Simulation summary

* an isolated pair of neutral Ge and Cs atoms, lowest electronic state found, relative to the separate atoms: scalar-relativistic ωB97M-V (remark: not checked against measurements) V(r = 0.7 Å) 846.2 eV, V(r = 0.8 Å) 514.4 eV, V(r = 0.9 Å) 318.6 eV, V(r = 1 Å) 205.0 eV, V(r = 1.1 Å) 136.8 eV, V(r = 1.2 Å) 93.51 eV
* iodine–lutetium neutral-atom pair in isolation, lowest-lying state found, measured from the free-atom dissociation limit: scalar-relativistic r2SCAN (remark: not checked against measurements) V(r = 1.5 Å) 40.19 eV, V(r = 1.6 Å) 27.07 eV, V(r = 1.8 Å) 10.78 eV, V(r = 2 Å) 2.579 eV, V(r = 2.2 Å) -1.473 eV, V(r = 2.4 Å) -3.346 eV